Computed values

Calculations on barium strontium germanide (BaSrGe3) (space group Cmcm) with DFT-r2SCAN yield a N(E) within ~0.2 eV of EF of 0.502 states/eV per atom. With rev-vdW-DF2, we obtain for palladium(IV) fluoride (PdF4) (space group Cmce) a N(E) within ~0.2 eV of EF of 0.542 states/eV per atom. Calculations on an atomically thin sheet of TiSbSe4 (space group C2/m) (1L) with DFT (LDA) yield a N(E) within ~0.2 eV of EF of 0.414 states/eV per atom. Calculations on the (001) surface plane of ytterbium platinum germanide (YbPtGe) (space group Pnma) (11.2 Å thick) with DFT-PBEsol yield a N(E) within ~0.2 eV of EF of 2.163 states/eV per atom. Calculations on the (101) surface of NbPd2Al3 (space group P4/mmm) (8.5 Å film) with r²SCAN+SOC yield a N(E) within ~0.2 eV of EF of 0.482 states/eV per atom. Calculations on yttrium nickel germanide (Y2NiGe) (space group P21/m) with DFT-PBEsol yield a N(E) within ~0.2 eV of EF of 0.521 states/eV per atom, a Hill shear modulus of 42.08 GPa, a polycrystalline Young's modulus (Hill) of 108.4 GPa, an isotropic Poisson ratio (VRH) of 0.288, a polycrystalline longitudinal sound velocity of 4.809 km/s and a transverse elastic wave velocity in the polycrystal of 2.626 km/s. With r²SCAN+rVV10, we obtain for the (100) surface of MgRh2Ni (space group I-4m2) (5.6 Å film) (remark: doubtful) a N(E) within ~0.2 eV of EF of 1.286 states/eV per atom. Calculations on the (001) surface plane of intermetallic Zr8Cu (space group I4/mmm) (8.4 Å thick) with vdW-DF3-opt2 yield a N(E) within ~0.2 eV of EF of 1.207 states/eV per atom.